First-principles data

Formula & Case & Theory & Remark & Result \\
\hline
bare W(110) & reaction TiCl3* → TiCl2* + Cl* (further dissociation; following TiCl4 → TiCl3* + Cl*; the grafted Ti is bonded to four W of the surface), 1.13 nm² cell & rev-vdW-DF2//r²SCAN+rVV10 & not checked against measurements; no saddle was found; the starting surface has a lower form & ΔE‡_overall, largest rise from any state to a subsequent one 0.08 eV \\
inward migration of atomic carbon at the (100) surface of molybdenum & C areal density 1.3 nm⁻², initial state: most stable surface site, final state: most stable subsurface site no deeper than 2.15 Å & r²SCAN+rVV10 on rescaled rev-vdW-DF2 geometries & the same calculation in rev-vdW-DF2 missed its lab check & overall activation barrier E$_{a}$ (not ZPE-corrected) 4.11 eV \\
HfF$_{4}$(100) plus one HfF$_{4}$ unit & ligand transfer F* + SiHCl(CH3)2 → Cl* + SiHF(CH3)2, which hands Cl to the added Hf atom (originally bonded to 6 F), periodic surface cell, 1.52 nm² in area & ωB97M-V//r²SCAN+rVV10 & r2SCAN+rVV10 missed its lab check on barriers; a more strongly bound state lies off this path & effective activation energy E$_{a}$,eff (largest uphill climb from any state to a later one, desorption included) 0.79 eV \\
outward diffusion of O at the Si-terminated C49-TiSi2(021) surface & axes a < c < b, 1.2 O atoms/nm², from its most stable site up to 2.37 Å deep to that on the surface & BEEF-vdW on rescaled rev-vdW-DF2 geometries & not checked against measurements; the real surface would probably be partly covered by its own adatoms; metastable, as a structure with a displaced host atom lies lower; the saddle leads to a state with a displaced host atom & overall activation barrier E$_{a}$ (not ZPE-corrected) 0.31 eV \\
LiF(100) slab & ligand transfer F* + SiHCl(CH3)2 → Cl* + SiHF(CH3)2, which hands Cl to a top Li atom (originally bonded to 5 F), periodic surface cell, 1.18 nm² in area & RPBE//r²SCAN+rVV10 & r2SCAN+rVV10 missed its lab check on barriers; the product has a lower form; the saddle covers only part of the step & effective activation energy E$_{a}$,eff (largest uphill climb from any state to a later one, desorption included) 1.38 eV \\
outward migration of atomic phosphorus at the silicon-terminated (011) surface of IrSi & cell axes b < a < c, 1.3 P per nm², starting at the favoured site 2.15–4.3 Å deep and ending at the favoured site ≤ 2.15 Å deep & RPBE on rescaled rev-vdW-DF2 geometries & not checked against measurements; a whole plane shifted sideways, so it may depend on the slab's size; the saddle leads to a state with a displaced host atom & overall activation barrier E$_{a}$ (not ZPE-corrected) 0.89 eV \\
O diffusion in Ir toward the stepped (211) surface & most weakly bound atom of a 5.5 atoms/nm² O adlayer (4 per cell), the rest remaining adsorbed, from its most stable site at a depth of 2.15–4.3 Å to its most stable subsurface site within 2.15 Å of the surface & RPBE on rescaled rev-vdW-DF2 geometries & not checked against measurements & overall activation barrier E$_{a}$ (not ZPE-corrected) 1.98 eV \\
α-cristobalite SiO$_{2}$(101) surface with 4.9 single silanol groups/nm² & reaction O-Ta(NMe2)4* + OH → O-Ta(NMe2)3(NMeCH2)* + H2O (hydrogen abstraction by a radical; following O-H* + Ta(NMe2)5 → O-Ta(NMe2)4* + HNMe2; the grafted Ta is bonded to one O of the surface), simulation box cross-sectional area: 1.63 nm2 & rev-vdW-DF2//r²SCAN+rVV10 & not checked against measurements; no saddle was found & maximum rise in energy from any state to a later one on the full reaction and desorption profile 0.23 eV \\
N diffusion into the Al-terminated Al$_{3}$Ti(110) surface & N areal density 1.4 nm⁻², initial state: most stable surface site, final state: most stable subsurface site no deeper than 2.15 Å & r²SCAN+rVV10 on rescaled rev-vdW-DF2 geometries & not checked against measurements & overall activation barrier E$_{a}$ (not ZPE-corrected) 1.10 eV \\
RuAl(110) surface carrying 1.0 Br atoms per nm² on its terrace & etch step *RuBr + *Br → RuBr2(g) (the Ru is an adatom, and takes Br from the terrace), periodic surface cell, 1.00 nm² in area & RPBE//r²SCAN+rVV10 & not checked against measurements; a higher saddle may lie on the way; its electronic state is in doubt; r2SCAN+rVV10's magnetism here may be an artefact; the open-shell product is less sure & effective activation energy E$_{a}$,eff (largest uphill climb from any state to a later one, desorption included) 3.85 eV \\
amorphous InGaZnO4 with 6.9 OH per nm² & reaction O-H* + O-Sn(NMe2)3* → (O)2Sn(NMe2)2* + HNMe2 (later ligand exchange; following O-H* + Sn(NMe2)4 → O-Sn(NMe2)3* + HNMe2; the grafted Sn is bonded to two O of the surface), 1.16 nm² cell & RPBE//r²SCAN+rVV10 & r2SCAN+rVV10 missed its lab check on barriers; one patch of a glass that a learned potential made; other bonds change too; the path ends above the lowest product, and the step's own rise may be far lower & maximum uphill energy along the full pathway through desorption, from any state to any later one 1.06 eV \\
(100) surface of δ-ZnCl$_{2}$ & ligand transfer Cl* + Hacac → acac* + HCl, which hands acac to a top Zn atom (originally bonded to 4 Cl), periodic surface cell, 1.82 nm² in area & ωB97M-V//r²SCAN+rVV10 & r2SCAN+rVV10 missed its lab check on barriers; a lower path may exist; the product has a lower form & effective activation energy E$_{a}$,eff (largest uphill climb from any state to a later one, desorption included) 1.58 eV \\